r2SCAN+SOC gives Sr2LaFeO6 (Fm-3m, cubic) (remark: not the ground state) a total magnetic moment per atom of 0.30 μB/atom.
DFT-r2SCAN predicts that Zr3N4 (R-3m) (+0.8% biaxial strain in the (0001) plane) has a calculated band gap Eg of 1.43 eV. Experiment gives unstrained Zr3N4 (cubic Th3P4 type, I-43d) a band gap of 1.6 eV (direct; spectroscopy combined with theory, soft X-ray spectroscopy).
v2-sregTM gives Zr2VRe (R-3m, rhombohedral) a density of states within about 0.4 eV of the Fermi energy of 0.779 states/eV per atom and a max. atomic spin moment ms of 2.047 Bohr magnetons.
DFT-r2SCAN gives MgCdRh2Ge (Cm) a density of states within about 0.4 eV of the Fermi energy of 0.408 states/eV per atom, a highest Γ-point phonon frequency of the simulation cell of 321.4 cm-1 and an energy relative to the composition-weighted average of Mg2Rh2Ge and Cd2Rh2Ge in their Immm forms of -1.609 meV atom⁻¹.
PET-MAD-S 1.6 (machine-learned potential) predicts that CsInS2 (C2/c, monoclinic) has a volume per atom of 34.8 Å3/atom.
mBEEF gives Zr2Nb2AlGa (Cmcm, orthorhombic) a volume per atom of 18.9 Å3/atom.
GLLB-SC predicts that MgCd2HgSe4 (I-42m, tetragonal) has a mh* (harmonic average over directions) of 0.300 m_e.
SevenNet-l3i5 (machine-learned potential) predicts that Au2SnCuIn2 (P-4m2, tetragonal) has a lowest zone-center optical phonon frequency (negative if imaginary) of 20.67 cm-1.